Calculated properties

compound, symmetry, case, functional, formation energy with the Fermi level at midgap [eV]
HgMg2Te3, Cc, "Li-for-Hg substitution (LiHg), in the growth regime where the defect forms most readily", r2SCAN+rVV10 with HSE06 band edges, 0.24